| crystal | space group | case | method | direction-averaged μ$_{e}$ at 300 K [cm²/(V s)] | electron mobility parallel to the applied stress at 300 K [cm²/(V s)] | electron mobility μ$_{e}$ at 300 K averaged over directions normal to the stress axis [cm²/(V s)] |
|---|---|---|---|---|---|---|
| TeO$_{3}$ | R-3c | ε_[0001] = +0.8%, uniaxial | PBEsol on HSE06 bands + spin-orbit coupling | 103.0 | 123.8 | 92.62 |